Simulation summary

Calculations on Sr2GaAlSe5 [Cmc2_1] (T/K = 300) with r2SCAN+rVV10 yield a median phonon mean free path for heat conduction of 8.6 nm, a median group velocity v_g of the heat carriers of 1.8 km s⁻¹ and a τ_median of heat-conducting phonons of 5.0 ps.
Calculations on MgTa2O6 [Pmn21] (at 600 K) with DFT (r2SCAN) yield a median phonon mean free path for heat conduction of 5.6 nm, a median group velocity v_g of the heat carriers of 2.9 km s⁻¹ and a τ_median of heat-conducting phonons of 1.8 ps.
With DFT (r2SCAN), we obtain for In4Sn3O12 [P1] (T/K = 600) a median phonon mean free path for heat conduction of 16 nm, a median group velocity v_g of the heat carriers of 3.2 km s⁻¹ and a τ_median of heat-conducting phonons of 4.8 ps.
Calculations on FeV2O6 [C2/m] (T/K = 300) with r2SCAN+U yield a median phonon mean free path for heat conduction of 6.8 nm, a median group velocity v_g of the heat carriers of 3.3 km s⁻¹ and a τ_median of heat-conducting phonons of 2.4 ps.
With DFT (r2SCAN), we obtain for Na2Si2O5 [P2_1/c] (T/K = 300) a median phonon mean free path for heat conduction of 23 nm, a median group velocity v_g of the heat carriers of 3.3 km s⁻¹ and a τ_median of heat-conducting phonons of 6.0 ps.
Calculations on ordered Hg0.25Zn0.75S [Pmn2_1] (T/K = 300) with DFT (r2SCAN) yield a median phonon mean free path for heat conduction of 160 nm, a median group velocity v_g of the heat carriers of 2.0 km s⁻¹ and a τ_median of heat-conducting phonons of 51 ps.
Calculations on CaIn2SnO6 [R3] (T/K = 600) with DFT (r2SCAN) yield a median phonon mean free path for heat conduction of 39 nm, a median group velocity v_g of the heat carriers of 3.1 km s⁻¹ and a τ_median of heat-conducting phonons of 9.9 ps.
Calculations on Mg6CdZnO8 [P4/mmm] (at 600 K) with DFT (r2SCAN) yield a median phonon mean free path for heat conduction of 20 nm, a median group velocity v_g of the heat carriers of 4.2 km s⁻¹ and a τ_median of heat-conducting phonons of 3.5 ps.
Calculations on RbAuO [I4/mmm] (at 300 K) with DFT (r2SCAN) yield a median phonon mean free path for heat conduction of 21 nm, a median group velocity v_g of the heat carriers of 1.2 km s⁻¹ and a τ_median of heat-conducting phonons of 14 ps.
Calculations on Cu3NbTe2S2 [Cmm2] (at 300 K) with DFT (r2SCAN) yield a median phonon mean free path for heat conduction of 77 nm, a median group velocity v_g of the heat carriers of 1.9 km s⁻¹ and a τ_median of heat-conducting phonons of 40 ps.
With DFT (r2SCAN), we obtain for type-IV clathrate Si [P6/mmm] (at 300 K) a median phonon mean free path for heat conduction of 650 nm, a median group velocity v_g of the heat carriers of 4.5 km s⁻¹ and a τ_median of heat-conducting phonons of 140 ps.
With DFT (r2SCAN), we obtain for ordered inverse spinel Mg2TiO4 (T/K = 300) a median phonon mean free path for heat conduction of 100 nm, a median group velocity v_g of the heat carriers of 4.9 km s⁻¹ and a τ_median of heat-conducting phonons of 17 ps.
With DFT (r2SCAN), we obtain for rock-salt ZnO (T/K = 300) a median phonon mean free path for heat conduction of 31 nm, a median group velocity v_g of the heat carriers of 3.5 km s⁻¹ and a τ_median of heat-conducting phonons of 7.9 ps.
Calculations on Co4SnSe8 [F-43m] (at 300 K) with DFT (r2SCAN) yield a median phonon mean free path for heat conduction of 83 nm, a median group velocity v_g of the heat carriers of 2.3 km s⁻¹ and a τ_median of heat-conducting phonons of 34 ps.
With DFT (r2SCAN), we obtain for IrO2 [P42/mnm] (at 300 K) a median phonon mean free path for heat conduction of 210 nm, a median group velocity v_g of the heat carriers of 3.5 km s⁻¹ and a τ_median of heat-conducting phonons of 51 ps.
Calculations on AgVO3 [R-3] (T/K = 300) with DFT (r2SCAN) yield a median phonon mean free path for heat conduction of 9.5 nm, a median group velocity v_g of the heat carriers of 2.4 km s⁻¹ and a τ_median of heat-conducting phonons of 4.0 ps.
With DFT (r2SCAN), we obtain for stannite Cu2CdSnS4 (T/K = 300) a median phonon mean free path for heat conduction of 130 nm, a median group velocity v_g of the heat carriers of 2.2 km s⁻¹ and a τ_median of heat-conducting phonons of 55 ps.
Calculations on Co7O2(AsO6)(AsO4) [Imma] (at 600 K) with r2SCAN+U yield a median phonon mean free path for heat conduction of 29 nm, a median group velocity v_g of the heat carriers of 3.2 km s⁻¹ and a τ_median of heat-conducting phonons of 8.1 ps.
With DFT (r2SCAN), we obtain for Sr2Bi2O2S3 [C2/m] (T/K = 300) a median phonon mean free path for heat conduction of 6.7 nm, a median group velocity v_g of the heat carriers of 1.8 km s⁻¹ and a τ_median of heat-conducting phonons of 4.6 ps.
Calculations on RhRuF6 [R-3] (T/K = 600) with DFT (r2SCAN) yield a median phonon mean free path for heat conduction of 21 nm, a median group velocity v_g of the heat carriers of 3.5 km s⁻¹ and a τ_median of heat-conducting phonons of 5.6 ps.
With r2SCAN+rVV10, we obtain for NiSiSe3 [C2/m] (T/K = 600) a median phonon mean free path for heat conduction of 17 nm, a median group velocity v_g of the heat carriers of 2.4 km s⁻¹ and a τ_median of heat-conducting phonons of 6.1 ps.
With DFT (r2SCAN), we obtain for MnSc2S4 [Fd-3m] (T/K = 600) a median phonon mean free path for heat conduction of 53 nm, a median group velocity v_g of the heat carriers of 3.0 km s⁻¹ and a τ_median of heat-conducting phonons of 13 ps.
With DFT (r2SCAN), we obtain for KMoO2(AsO4) [Pnma] (T/K = 300) a median phonon mean free path for heat conduction of 4.0 nm, a median group velocity v_g of the heat carriers of 2.2 km s⁻¹ and a τ_median of heat-conducting phonons of 1.9 ps.
With r2SCAN+rVV10, we obtain for K2BiScTe4 [P2/m] (T/K = 300) a median phonon mean free path for heat conduction of 16 nm, a median group velocity v_g of the heat carriers of 1.4 km s⁻¹ and a τ_median of heat-conducting phonons of 11 ps.
With DFT (r2SCAN), we obtain for CaSbAsO6 [P-31c] (at 600 K) a median phonon mean free path for heat conduction of 17 nm, a median group velocity v_g of the heat carriers of 3.3 km s⁻¹ and a τ_median of heat-conducting phonons of 5.4 ps.
With r2SCAN+rVV10, we obtain for BaAgP [P6_3/mmc] (T/K = 600) a median phonon mean free path for heat conduction of 10 nm, a median group velocity v_g of the heat carriers of 1.9 km s⁻¹ and a τ_median of heat-conducting phonons of 5.2 ps.
With DFT (r2SCAN), we obtain for PdP2O6 [Pmna] (T/K = 300) a median phonon mean free path for heat conduction of 52 nm, a median group velocity v_g of the heat carriers of 2.8 km s⁻¹ and a τ_median of heat-conducting phonons of 18 ps.
Calculations on Sr2CaSe3 [P-3m1] (T/K = 300) with r2SCAN+rVV10 yield a median phonon mean free path for heat conduction of 31 nm, a median group velocity v_g of the heat carriers of 2.1 km s⁻¹ and a τ_median of heat-conducting phonons of 14 ps.
With DFT (r2SCAN), we obtain for Gd2Si2O7 [C2/m] (T/K = 600) a median phonon mean free path for heat conduction of 10 nm, a median group velocity v_g of the heat carriers of 3.0 km s⁻¹ and a τ_median of heat-conducting phonons of 3.3 ps.
Calculations on Na2Ho2B2TeO10 [P2_1/c] (T/K = 600) with DFT (r2SCAN) yield a median phonon mean free path for heat conduction of 14 nm, a median group velocity v_g of the heat carriers of 2.7 km s⁻¹ and a τ_median of heat-conducting phonons of 4.2 ps.
Calculations on Cu2AuF8 [P-1] (T/K = 300) with r2SCAN+rVV10 yield a median phonon mean free path for heat conduction of 14 nm, a median group velocity v_g of the heat carriers of 1.9 km s⁻¹ and a τ_median of heat-conducting phonons of 7.2 ps.
With r2SCAN+U, we obtain for NiAu2GaO6 [C2/c] (T/K = 600) a median phonon mean free path for heat conduction of 32 nm, a median group velocity v_g of the heat carriers of 2.9 km s⁻¹ and a τ_median of heat-conducting phonons of 9.5 ps.